Calculated properties

With vdW-DF2, we obtain for tetragonal BiIn3Te4 (I4/mmm) a N(E) within ~0.4 eV of E_F of 0.477 states/eV per atom.
With DFT (r2SCAN), we obtain for a Ge dopant on an As site (site 1 of 2) in tetragonal As5Ca8P (I-4) (1 in 10) a N(E) within ~0.4 eV of E_F of 0.446 states/eV per atom.
With rVV10, we obtain for monoclinic HfSe3TeTi (P21/m) (remark: doubtful: the average over energy may be far from the value at the Fermi level itself, and can even change the other way) a N(E) within ~0.4 eV of E_F of 0.415 states/eV per atom.
Calculations on Ti substituting for Hf in Co2HfSi2 (I4/mmm) (1 in 5) with DFT-PBEsol yield a N(E) within ~0.4 eV of E_F of 0.564 states/eV per atom.
With vdW-DF-cx, we obtain for trigonal Al3Cu2 (P-3m1) a N(E) within ~0.4 eV of E_F of 0.264 states/eV per atom.
With DFT-PBEsol, we obtain for an Al dopant on a Zn site (next to 4 Ir and 6 Zn) in monoclinic Ir5SrZn7 (C2) (1 in 14) a N(E) within ~0.4 eV of E_F of 0.564 states/eV per atom.
With mBEEF, we obtain for tetragonal Sn4TaTi (I4/mcm) a N(E) within ~0.4 eV of E_F of 0.586 states/eV per atom.
Calculations on Sb substituting for P (next to 3 Al and 1 In) in InAl5N3P3 (P3m1) (1 in 12) with r2SCAN+SOC yield a N(E) within ~0.4 eV of E_F of 0.095 states/eV per atom.
Calculations on a Fe dopant on a Cr site (site 2 of 2) in rhombohedral Cr4MgS8 (R-3m) (1 in 8) with WC yield a N(E) within ~0.4 eV of E_F of 0.560 states/eV per atom, an electron spin polarization in an energy window around E_F of 45.71 %, a net spin magnetic moment per cell of 20.16 μB and a maximum local spin moment of 2.706 μB.
Calculations on tetragonal CoNi2PtSi2 (P4mm) with SOGGA yield a N(E) within ~0.4 eV of E_F of 0.678 states/eV per atom.
Calculations on Sc6CrTe2 (P-62m) with hybrid DFT (HSE06) yield a N(E) within ~0.4 eV of E_F of 0.544 states/eV per atom.
With r2SCAN+D3(BJ)-ATM+SOC, we obtain for rhombohedral Al3VZr2 (R-3m) a N(E) within ~0.4 eV of E_F of 0.828 states/eV per atom.